Simulation summary

We ran r2SCAN shifted to the HSE06 gap on Cs6PoO6 (R-3, #148) and found that its calculated absorption edge offset above Eg is 0.45 eV, its E_onset (direct absorption, α = 10/μm) is 3.32 eV, its direct absorption coefficient at 589 nm is 0.00 per μm and its maximum theoretical PV efficiency for a 0.5-micrometer-thick absorber (direct absorption only) is 3.4 %. When AlMgRbSb2 (C2/m, #12) is calculated with r2SCAN+rVV10 shifted to the HSE06 gap, the calculated absorption edge offset above Eg is 0.11 eV, the E_onset (direct absorption, α = 10/μm) is 2.34 eV, the direct absorption coefficient at 589 nm is 5.0 per μm and the maximum theoretical PV efficiency for a 0.5-micrometer-thick absorber (direct absorption only) is 28.1 %. When HoSmTl2S4 (P2/m, #10) is calculated with r2SCAN+rVV10 shifted to the HSE06 gap (remark: 4f levels left out), the calculated absorption edge offset above Eg is 1.09 eV, the E_onset (direct absorption, α = 10/μm) is 3.73 eV, the direct absorption coefficient at 589 nm is 0.00 per μm and the maximum theoretical PV efficiency for a 0.5-micrometer-thick absorber (direct absorption only) is 2.5 %. We ran r2SCAN+rVV10 shifted to the HSE06 gap on C2H8N8O6 (P-1, #2) and found that its calculated absorption edge offset above Eg is 0.01 eV, its E_onset (direct absorption, α = 10/μm) is 2.81 eV, its direct absorption coefficient at 589 nm is 0.00 per μm and its maximum theoretical PV efficiency for a 0.5-micrometer-thick absorber (direct absorption only) is 9.9 %. When ScBi2K3Te6 (C2/m, #12) is calculated with r2SCAN+rVV10 shifted to the HSE06 gap, the calculated absorption edge offset above Eg is 0.19 eV, the E_onset (direct absorption, α = 10/μm) is 2.31 eV, the direct absorption coefficient at 589 nm is 0.00 per μm and the maximum theoretical PV efficiency for a 0.5-micrometer-thick absorber (direct absorption only) is 14.7 %. When CsKTlSb (Amm2) is calculated with r2SCAN+rVV10 shifted to the HSE06 gap, the calculated absorption edge offset above Eg is 0.04 eV, the E_onset (direct absorption, α = 10/μm) is 1.39 eV, the direct absorption coefficient at 589 nm is 21 per μm and the maximum theoretical PV efficiency for a 0.5-micrometer-thick absorber (direct absorption only) is 20.9 %. We ran r2SCAN+rVV10 shifted to the HSE06 gap on Cs2O (P-3m1, #164) and found that its calculated absorption edge offset above Eg is 0.66 eV, its E_onset (direct absorption, α = 10/μm) is 3.38 eV, its direct absorption coefficient at 589 nm is 0.00 per μm and its maximum theoretical PV efficiency for a 0.5-micrometer-thick absorber (direct absorption only) is 5.0 %. We ran r2SCAN+rVV10 shifted to the HSE06 gap on K2NiSb2 (Cmcm) and found that its calculated absorption edge offset above Eg is 0.47 eV and its E_onset (direct absorption, α = 10/μm) is 1.62 eV. We ran r2SCAN+U shifted to the HSE06 gap on TaTi2O6 (P4_2nm, #102) and found that its calculated absorption edge offset above Eg is 0.36 eV, its E_onset (direct absorption, α = 10/μm) is 2.15 eV and its maximum theoretical PV efficiency for a 0.5-micrometer-thick absorber (direct absorption only) is 18.0 %. We ran r2SCAN shifted to the HSE06 gap on RbAmO2 (R-3m) and found that its calculated absorption edge offset above Eg is 0.05 eV, its E_onset (direct absorption, α = 10/μm) is 2.50 eV, its direct absorption coefficient at 589 nm is 0.00 per μm and its maximum theoretical PV efficiency for a 0.5-micrometer-thick absorber (direct absorption only) is 16.9 %. We ran r2SCAN+U shifted to the HSE06 gap on SrMoAsO6 (P312) and found that its calculated absorption edge offset above Eg is 0.32 eV, its E_onset (direct absorption, α = 10/μm) is 3.43 eV, its direct absorption coefficient at 589 nm is 0.00 per μm and its maximum theoretical PV efficiency for a 0.5-micrometer-thick absorber (direct absorption only) is 13.6 %. We ran r2SCAN+U shifted to the HSE06 gap on CoSr2BaO5 (I4/mcm, #140) and found that its calculated absorption edge offset above Eg is 0.07 eV, its E_onset (direct absorption, α = 10/μm) is 1.96 eV, its direct absorption coefficient at 589 nm is 15 per μm and its maximum theoretical PV efficiency for a 0.5-micrometer-thick absorber (direct absorption only) is 24.2 %.